We ran r2SCAN+rVV10 on a surface N atom (bonded to 3 Ga, and to Al of the adsorbate; 0.1 Å above the adsorbate-free surface's top heavy atom) beside reacted AlMe2(OiPr) (split into C4H10AlO (on Ga and N) and CH3 (on Ga)) on bare GaN(10-10) surface (adsorption density 1.01 nm⁻²) (remark: other products may be lower) and found that its shortest bond length N-Ga is 1.89 Å, its longest bond length N-Ga is 2.01 Å and its bond length N-Al (to the adsorbate) is 2.13 Å.